compound; space group; theory; result
SbO(AsO4); C2/c; the RPA on formation and cohesion (on r2SCAN's orbitals); "formation energy in the random phase approximation -1.44 eV per atom; cohesive energy in the random-phase approximation 3.99 eV per atom"
TaW2Ge; P4/nmm; r²SCAN; E_form -0.04 eV per atom